First-principles data

monoclinic NbMo3N4 (C2/m, no. 12) (-0.5% biaxial strain in the (010) plane) was studied in PBE, where its atomic volume equals 10 Å³ per atom. A two-dimensional structure of Ga2SeS (-1% biaxial strain in its plane) was studied in PBEsol, where its mean NN distance equals 2.398 Å, its thickness excluding van der Waals radii equals 4.765 Å, its shortest bond length from Ga to its first coordination sphere equals 2.359 Å and its maximum first-shell bond length around gallium equals 2.443 Å. rhombohedral Li2SbNbO6 (R3, no. 146) was studied in revTPSS (remark: doubtful: it includes the strain energy of another functional's geometry), where its ΔHf equals -2.1 eV per atom. body-centered cubic Mo was studied in PBEsol, where its K0 equals 281 GPa. Measurements on Mo (Im-3m) find a bulk modulus of 261 GPa (fiber).